Compound & Symmetry & Case & Theory & Remark & E$_{f}$ − E$_{f}$,min for N sites, Al-rich limit bounded by zero native defect formation energy [eV] & E$_{f}$ − E$_{f}$,min for N sites, W-rich limit bounded by zero native defect formation energy [eV] & Formation energy above that of the most favorable N site, for chemical potentials at the middle of their allowed range [eV] \\
\hline
Al$_{5}$W & No. 182 & N interstitial neighboring a missing Al atom, V_Al at Wyckoff 2d & RPBE & not checked against measurements; probably only metastable against splitting into two defects & 2.48 & 2.00 & 2.24 \\